Calculated properties

DFT (LDA) predicts that a neutral B interstitial in monoclinic Mg2ScZn9 (#12) (36 atoms per supercell, pure elements as reference) (remark: doubtful: it includes the strain energy of another functional's geometry) has a defect formation energy of 2.16 eV. rev-vdW-DF2 gives neutral Al on the Ti site in monoclinic TiAl7 (#10) (32-atom simulation cell, Ti-rich chemical potentials) (remark: doubtful: it includes the strain energy of another functional's geometry) a defect formation energy of 0.92 eV. SevenNet-l3i5 (machine-learned potential) gives neutral Ag on the Sb site in monoclinic AgSbO3 (#12) (30 atoms per supercell, pure elements as reference) a defect formation energy of 6.35 eV. DFT-PBEsol predicts that a neutral P monovacancy in orthorhombic K2CuP (#63) (32 atoms per supercell, pure elements as reference) has a defect formation energy of 3.60 eV. r2SCAN+D3(BJ) gives a neutral Sn-on-Se antisite (site 1 of 8) in Sn2Pt3S2Se8 (P3m1) (45-atom cell, from the pure elements) a defect formation energy of 1.61 eV. PET-OMat-S (machine-learned potential) predicts that a neutral S monovacancy in rhombohedral LaYSeS (#160) (28 atoms per supercell, pure elements as reference) has a defect formation energy of 4.58 eV. MACE-MPA-0 (machine-learned potential) predicts that a neutral Ba interstitial in BaSrGa4O8 (P-31m) (42-atom cell, from the pure elements) has a defect formation energy of 0.61 eV. PET-OMat-S (machine-learned potential) gives a neutral La-on-Y antisite (site 4 of 5) in LaY14Zr (P4/mmm) (32-atom cell, from the pure elements) a defect formation energy of 0.04 eV. OFR2 predicts that a neutral O monovacancy in trigonal BaPtBiO6 (#149) (27 atoms per supercell, pure elements as reference) (remark: doubtful: it includes the strain energy of another functional's geometry) has a defect formation energy of 1.18 eV. DFT-HSE06 gives a neutral Hf monovacancy (site 3 of 3) in trigonal Hf3Zr2TaN6 (#156) (48 atoms per supercell, pure elements as reference) (remark: doubtful: it includes the strain energy of another functional's geometry) a defect formation energy of 2.47 eV. PET-OMAD-S (machine-learned potential) predicts that neutral Zr on the vanadium site in rhombohedral Zr2V3W (#166) (24 atoms per supercell, pure elements as reference) has a defect formation energy of 0.72 eV. r2SCAN+rVV10 gives a neutral native Y interstitial in tetragonal YZnGa2 (#123) (32 atoms per supercell, pure elements as reference) a defect formation energy of -0.79 eV. r2SCAN+D3(BJ) gives a neutral Zn monovacancy (site 2 of 2) in orthorhombic Mg2Zn3S5 (#44) (30 atoms per supercell, pure elements as reference) (remark: doubtful: it includes the strain energy of another functional's geometry) a defect formation energy of 4.94 eV. DFT-r2SCAN gives neutral Sc on the Ga site (next to 5 Fe, 5 Ga and 2 Sc) in monoclinic ScFe5Ga7 (#8) (26 atoms per supercell, pure elements as reference) a defect formation energy of 0.35 eV. DFT-r2SCAN gives a neutral Ti monovacancy in cubic TiMnFe4 (#216) (24 atoms per supercell, pure elements as reference) (remark: doubtful) a defect formation energy of 5.18 eV. r2SCAN+D4 predicts that a neutral S monovacancy (site 2 of 3) in monoclinic Cd2Zn4S3Se3 (#6) (24 atoms per supercell, pure elements as reference) has a defect formation energy of 3.69 eV. PET-OMat-S (machine-learned potential) gives a neutral Te monovacancy (site 1 of 5) in trigonal Pt5S2Se3Te5 (#156) (60 atoms per supercell, pure elements as reference) (remark: doubtful: it includes the strain energy of another functional's geometry) a defect formation energy of 1.76 eV. DFT (LDA) predicts that a neutral As monovacancy (site 2 of 2) in orthorhombic In4NAs3 (#38) (32 atoms per supercell, pure elements as reference) (remark: doubtful: it includes the strain energy of another functional's geometry) has a defect formation energy of 1.30 eV. DFT-PBEsol predicts that neutral Ga on the Sb site in cubic RhGaSb (#216) (24 atoms per supercell, pure elements as reference) has a defect formation energy of 0.20 eV. r2SCAN+D3(BJ) gives a neutral Ti vacancy in Na2TiGeO5 (P4/nmm) (36-atom cell, from the pure elements) (remark: doubtful: the cell isn't fully relaxed) a defect formation energy of 16.80 eV. DFT (LDA) predicts that a neutral O monovacancy (site 1 of 9) in monoclinic Al2O3 (#6) (30-atom simulation cell, Al-rich chemical potentials) (remark: doubtful: it includes the strain energy of another functional's geometry) has a defect formation energy of 1.45 eV. r2SCAN+D3(BJ)-ATM+SOC gives neutral Zn on the Pt site in monoclinic Y2PtZn5 (#11) (32 atoms per supercell, pure elements as reference) (remark: doubtful: it includes the strain energy of another functional's geometry) a defect formation energy of 1.39 eV. PET-OMat-S (machine-learned potential) predicts that a neutral Te vacancy in ZnCr2Te4 (Fd-3m) (28-atom cell, from the pure elements) has a defect formation energy of 2.22 eV. MACE-MPA-0 (machine-learned potential) gives a neutral Pt vacancy in Nb2PtNi (P4/mmm) (32-atom cell, from the pure elements) a defect formation energy of 3.11 eV.